the reaction Al(N(CH3)2)3* → Al(N(CH3)2)2* + N(CH3)2* on Al-terminated θ-CuAl2(001) precovered with 1.1 iPr-amd per nm², 1.83 nm² cell, iPr-amd: N,N'-diisopropylacetamidinate
functional: rev-vdW-DF2
remark: this method missed its lab check on clean surfaces' barriers
energy of the activated complex relative to the reactant in the gas phase: -1.53 eV
coverage-induced shift of the transition-state energy from its clean-surface value, both relative to the gas phase: 0.29 eV

the aqueous cleavage of the Nb-N bond of NbO(OH)2-NHNbO(OH)2 (a cluster model of the oxidised surface of a nitride of Nb) by HCl, 3 further explicit waters, etchant at 1 mol/L, its parts already together, a path on which the metal first binds the new group
functional: r2SCAN-D4/SMD//B3LYP-D4
remark: this method missed its lab check; includes the metal's uptake of water; the metal may hold too few waters; forms with a further bridge, which can be much lower, were left out
reactant-complex free energy at 25 °C, referenced to the free reactants: -82.2 kJ mol⁻¹
intermediate free energy referenced to the free reactants (bond not yet broken, entering group other than water bonded to the metal, 25 °C): -92.0 kJ mol⁻¹
free energy of the second transition state (Nb–N bond breaking and hydrogen transfer) with respect to the isolated reactants at 25 °C: -59.5 kJ mol⁻¹
free energy of the product complex with respect to the isolated reactants at 25 °C: -139.8 kJ mol⁻¹

molybdenite (molybdenum(IV) sulfide) (#194), C–Re complex (C_S–Re_Mo), 2H polytype, at the measured lattice, charge +1, Cs symmetry, local vibrational mode: the highest of 3
functional: r²SCAN
harmonic vibrational frequency: 635 cm⁻¹
vibrational frequency in the harmonic approximation with the defect's C labelled as ¹³C rather than ¹²C: 612 cm⁻¹

reaction Cu(hfac)2(g) + 3 Al(C2H5)3(g) → CuAl(s) + 2 Al(C2H5)2(hfac)(g) + 5 C2H4(g) + 5/2 H2(g), hfac: hexafluoroacetylacetonate
functional: optB88-vdW//rev-vdW-DF2
remark: this method missed its lab check, putting depositions too far uphill
electronic reaction energy ΔE_r: -1.03 eV
Gibbs free energy of reaction at 200 °C and 1 bar partial pressure of each gas: -4.85 eV
Gibbs free energy of reaction at 300 °C and 1 bar partial pressure of each gas: -5.51 eV
Gibbs free energy of reaction at 400 °C and 1 bar partial pressure of each gas: -6.17 eV

clean GaAs(001)-c(4×4)α, reaction Zn(C2H5)2(g) → ZnC2H5* + C2H5* (dissociative adsorption; ZnC2H5 goes to the As atom and C2H5 to the Ga atom) at the two atoms of one dimer (bare Ga and bare As), the dimer is the middle one of its block, 1.28 nm² cell
functional: r2SCAN+rVV10
zero-point energy correction to the adsorption energy before reaction: 0.01 eV
ΔZPE of reaction (separated reactants → product): 0.02 eV

amorphous indium gallium zinc oxide with an atomic ratio of In:Ga:Zn = 3:2:1, In atom (bonded to 6 O; 3.70 Å from the defect) at an O vacancy (charge +2; the missing O was bonded to 2 In, 1 Ga and 1 Zn; nearest metals Ga at 2.0 Å, In at 2.1 Å, Zn at 2.2 Å, In at 2.2 Å and In at 3.4 Å)
functional: LAK on r2SCAN geometries
remark: such values missed their lab check, which had only other elements; a learned potential made the glass
nuclear quadrupole interaction constant C_Q(¹¹⁵In): 243 MHz

wurtzite gallium(III) nitride (#186), Be–F complex (Be_Ga–F_i), q = 0, point group C1
functional: HSE06 at r2SCAN's lattice
length of the defect's F-N bond: 1.478 Å
length of the defect's Be-F bond: 1.624 Å

amorphous indium gallium zinc oxide with an atomic ratio of In:Ga:Zn = 4:1:1, O atom (bonded to 3 In; 2.75 Å from the defect) at an O vacancy (charge +2; the missing O was bonded to 3 In; nearest metals In at 2.3 Å, In at 2.4 Å, In at 2.8 Å, In at 3.6 Å and In at 3.6 Å)
functional: r²SCAN
remark: such values missed their lab check; a learned potential made the glass; includes a lasting rearrangement of the glass
nuclear quadrupole coupling constant C_Q of ¹⁷O: 4.56 MHz
η (EFG): 0.67

SiO2 on 4H-SiC(1-100), Si atom (bonded to 4 O at 1.60 to 1.64 Å; 4.8 Å from the defect's centre; 4.0 Å into the amorphous SiO2 from the other interface) at interstitial C (charge 0; 5.7 Å into the amorphous SiO2 from the interface) in a stack
functional: r2SCAN ΔSCF on HSE06 geometries
remark: atoms' shifts narrowly missed their lab check; one small model of the interface; the frozen core made Si's shifts 12% too large in test molecules
change in the same atom's Si 2p binding energy on introducing the defect: -0.07 eV

amorphous In-Zn oxide (In:Zn = 1:3), O atom (bonded to 1 In and 3 Zn; 3.52 Å from the defect) at interstitial H (charge -1; as a hydroxyl; nearest metals Zn at 2.5 Å, Zn at 2.6 Å, Zn at 2.7 Å, Zn at 2.7 Å and Zn at 2.8 Å)
functional: r²SCAN
remark: such values missed their lab check; a learned potential made the glass; it may ionize in a larger cell; metals trap two of the electrons, and in HSE06 such forms are almost never as stable as charge +1; includes a lasting rearrangement of the glass
nuclear quadrupole coupling constant C_Q of ¹⁷O: -1.69 MHz
η (EFG): 0.80

bare CoSi2(111), ending in a Si-Co-Si trilayer, I atom (bonded to Si, and to Si and Co of the surface; one of 2 alike) of intact adsorbed SiI4, coverage 0.91 per nm²
functional: r2SCAN on r2SCAN+rVV10 geometries
remark: at best metastable, as a reacted form is lower
Bader effective charge of iodine in the ground state: -0.29 e
q_Bader(I) with the core hole (hole charge included): 0.04 e
Bader electron gain ΔN of the adsorbate in response to core ionization (overestimates the transferred charge): 0.72

bilayer of BiTeCl (Cl-Bi-Te from the bottom) on BiTeCl (Te-Bi-Cl from the bottom) sliding from AbC AcB to AbC BaC stacking, bottom-up stacking notation, uppercase anions
functional: r2SCAN+rVV10
remark: this method missed its lab check
domain wall width w_shear (FK model): 2.65 nm

hydroxylated α-quartz SiO2(0001) (9.7 geminal silanols/nm²), etch step (*O)2SiF2 + HCl(g) + NH3(g) → (*O)SiClF2 + *OH + NH3(g) (HCl breaking the Si-O back bond, with NH3 as the proton's relay), A_cell = 1.44 nm²
functional: r2SCAN+rVV10
remark: a proton is already shared or passed in the adsorbed state
ZPE correction to the coadsorption energy of both molecules before reaction: 0.28 eV

hydrolysis of the W–O bond in the WO3 cluster model WO2(OH)-OWO2OH by H2O in aqueous solution, hydrolysis in pure water, 4 additional explicit water molecules
functional: ωB97M-V/SMD//B3LYP-D4
remark: this method missed its lab check; the change with temperature is unreliable; the metal has fewer neighbors than in many solids, so may react far more easily than its film; the metal may hold too few waters; ωB97M-V's barriers on metals are below measured ones; forms with a further bridge, which can be much lower, were left out
Gibbs free energy of activation ΔG‡ at 80 °C for the greatest climb from the reactants or any previously reached minimum: 43.4 kJ mol⁻¹
log10(k_Eyring/s⁻¹) per bond at 80 °C in pure water: 6.4
Gibbs free energy of activation ΔG‡ at 160 °C for the greatest climb from the reactants or any previously reached minimum: 44.2 kJ mol⁻¹
log10(k_Eyring/s⁻¹) per bond at 160 °C in pure water: 7.6

m-zirconium oxide, C–Ga complex (C_O–Ga_Zr), charge +2, spin 1/2, on the O site with 3 Zr at a mean 2.09 Å, about C1 symmetry, nucleus: Zr with 7 O at 2.05 to 2.30 Å, 3.47 Å from the atom with the most spin
functional: DD-PBE0 on HSE06 geometries
quadrupole interaction constant eQV_zz/h for zirconium-91: -44.3 MHz
N↑ − N↓ in the atom's Voronoi cell: 0.012 electrons

reaction Al(N(CH3)2)2(EtCp)* → Al(N(CH3)2)2* + (EtCp)* on Al-terminated NiAl(100)
functional: optB88-vdW//rev-vdW-DF2
remark: this method puts whole depositions too far uphill; an adsorbate's ring lies on the surface, and has nearly left its metal
reaction energy E_rxn, non-interacting separate adsorbates: -0.47 eV

cubic indium(III) phosphide (#216), C incorporated on the In sublattice (C_In), neutral, off-center C, 1 unpaired electron
functional: PBEsol (partly with r2SCAN force constants) + T-matrix
remark: not checked against measurements; leaves out scattering by the defect's spin or reorientation
lowest frequency of resonant phonon scattering, identified from phase shifts, sharp or broad: 2.9 THz

a shorted capacitor of wurtzite Al0.67Sc0.33N (0001) between Ti-ended TiN(111) electrodes, 8 cation planes thick, ordered alloy with zigzag chains of the rarer cation, rock-salt TiN strained to fit the film, abrupt single-domain model, polarized from bottom to top, with one N vacancy in the layer of cation plane 4 from the bottom, one per 55 Å², neutral cell
functional: PBEsol with a finer k-mesh on r2SCAN+rVV10 geometries
remark: not checked against measurements; the electrode is strained by up to 5.6%
E_f(vacancy) (vs. N2 at 0 K, uncorrected): 4.42 eV

additional manganese atom in the amorphous HfSiO4 matrix, q = 0, ensemble mean over amorphous models, lowest-energy site in each
functional: DD-PBE0 on r2SCAN geometries
remark: not checked against measurements; a learned potential made the glass
solution energy referenced to the isolated Mn atom: -1.72 eV

c-silicon, B–Te complex (B_Si–Te_Si), charge 0, spin 1/2, about Cs symmetry, nucleus: Si with 3 Si at 2.33 to 2.34 Å and 1 Te at 2.66 Å, with the most spin, mean of 2 alike
functional: PBEsol on HSE06 geometries
remark: the cell is far too small for this state; sensitive to the k-mesh; the isotropic part lacks core polarization
isotropic HFCC of ²⁹Si: -6.77 MHz
²⁹Si anisotropic hyperfine parameter b (with A∥ = a + 2b): -7.07 MHz

Ge-doped BP (F-43m, 6.7×10²⁰ cm⁻³, 1.56% of P sites substituted), non-SOC calculation, ordered array of neutral impurities, host at its undoped r2SCAN lattice constants
functional: HSE06 on r2SCAN geometries
remark: not checked against measurements
doping-induced valence band edge shift (aligned at the host cores): 0.167 eV
spectral weight retained by the valence band edge: 89 %
Ge character at the top of the valence band: 4.8 %
ΔE_C on doping (host-core aligned): 0.038 eV
spectral weight retained by the conduction band edge: 99 %
atom-projected weight of Ge at the conduction band edge E_C: 0.5 %

gas-phase dissociation As(NEt2)2(OH)⁻ → As(NEt2)2 + OH⁻
functional: ωB97M-V//ωB97X-D3(BJ)
remark: not checked against measurements; the ion is at best metastable
D(0 K): 1.33 eV

cubic Rh (metallic rhodium) (#225), randomly distributed Ga_Rh substitutional defects, 12.0 defects per 100 lattice sites
functional: r2SCAN on PBEsol geometries
approx. Rh share of PDOS(E_F): 99 %
approx. Ga share of PDOS(E_F): 1 %

Al–Sc co-doped polar o-phase Hf0.5Zr0.5O2 (Pca2_1) with Al on 3.12% and Sc on 3.12% of cation sites, compensated by vacancies on 1.56% of O sites, fully relaxed, one Hf15Zr15AlScO63 SQS, uniform shift-across (SA) switching path through Pbcm, O passing through the cation planes
functional: HSE06 on r2SCAN+rVV10 geometries
remark: not checked against measurements
activation barrier for ferroelectric switching: 165.6 meV per formula unit